Calculated properties

Crystal & System & Functional & Remark & Result \\
\hline
otherwise H-terminated Si(001)-(2×1) & reaction SiH2CH3* + H* → SiH2* + CH4(g) (elimination from an adsorbed fragment; the group's CH3 leaves with the other site's H) at the two atoms of one dimer (Si-SiH2CH3 and Si-H), cell cross-section 2.36 nm² parallel to the surface & r2SCAN+rVV10 & - & zero-point correction to the activation barrier -0.06 eV \\
silicon (001) with a three-layer germanium overlayer and a clean (2×1) surface & reaction Ge2H6(g) → GeH3* + GeH3* (dissociative adsorption; the two halves go to facing atoms of two dimer rows) at whichever two nearby dimer atoms give the lowest path (bare Ge and bare Ge), cell cross-section 2.36 nm² parallel to the surface & r2SCAN+rVV10 & - & zero-point correction to the activation barrier (from the adsorbed state) 0.02 eV; zero-point correction to the transition-state energy (relative to the separated reactants) 0.01 eV; zero-point correction to the adsorption energy before reaction -0.01 eV; zero-point correction to the reaction energy (from the separated reactants to the product) 0.03 eV \\
a-SiO$_{2}$ with 4.1 OH/nm² & etch step (*O)2SiF(OH) + HF(g) + H2O(g) → (*O)2SiF2 + H2O(g) + H2O(g) (HF replacing OH, with H2O as the proton's relay), starting geometry around one Si atom: Si-F bond of 1.59 Å, Si-O bonds of 1.59, 1.61 and 1.63 Å, in a cell of 1.45 nm² & r2SCAN+rVV10 & one patch of a glass that a learned potential made; one site of one small amorphous model; the reference surface relaxed to a lower form; the saddle covers only part of the step; the surface is metastable, as it has a lower form & zero-point correction to the activation barrier (from the adsorbed state) -0.02 eV; zero-point correction to the transition-state energy (relative to the separated reactants) 0.18 eV \\